{"formula": "Mg₂Au₂Y", "sg": "I4/mmm", "case": "using the YAu₂Al₂ cell parameters", "xc": "optB88-vdW", "density of states within about 0.2 eV of the Fermi energy [states/eV per atom]": 0.541}
{"formula": "CaSrAgGa", "sg": "F-43m", "xc": "HSE06", "density of states within about 0.2 eV of the Fermi energy [states/eV per atom]": 0.591, "average electron speed at the Fermi level [10⁵ m/s]": 6.525}
{"formula": "Ta5Zr", "sg": "Cmmm", "case": "on the lattice of Ta5Nb", "xc": "HSE06", "density of states within about 0.2 eV of the Fermi energy [states/eV per atom]": 1.080}
{"formula": "Sn₃CoMn₂", "sg": "Cmmm", "xc": "LDA", "density of states within about 0.2 eV of the Fermi energy [states/eV per atom]": 0.800, "spin polarization P close to the Fermi level [%]": -55.74, "largest atomic spin magnetic moment [μ_B]": 1.981}